{"formula": "tetragonal La3ZnIn2(110) surface", "sg": "P4/mmm", "case": "slab thickness = 8.0 Å", "xc": "HSE06 hybrid DFT", "vacuum work function [eV]": 3.2}